substitutional carbon (C_O) with additional hydrogen near the a-HfO2/a-In2O3 heterointerface (6.4 angstroms inside the In2O3 (amorphous) from interface 1) was studied in DFT-HSE06 (remark: one site in one model; includes a wider rearrangement of the stack; an unsure charge correction; its depth differs with its charge; not checked against measurements), where its binding energy (positive if bound) relative to interstitial H 4.9 Å into the amorphous In2O3 (Fermi level at the VBM of amorphous In2O3) equals -0.28 eV, its binding energy (positive if bound) relative to interstitial H 4.9 Å into the amorphous In2O3 (Fermi level at mid-gap of amorphous In2O3) equals -0.28 eV and its binding energy (positive if bound) relative to interstitial H 4.9 Å into the amorphous In2O3 (Fermi level at the CBM of amorphous In2O3) equals -0.28 eV.